{"compound": "Ag₂GeMgTe₄", "space_group": "I-4, tetragonal", "system": "biaxially strained by -2.4% in the (001) plane", "method": "LDA", "theoretical energy band gap [eV]": 0.15}
{"compound": "magnesium antimonide", "space_group": "P-3m1, trigonal", "method": "GW (G₀W₀@PBE)", "theoretical energy band gap [eV]": 0.48, "lab value": "band gap = 0.82 eV (hexagonal)"}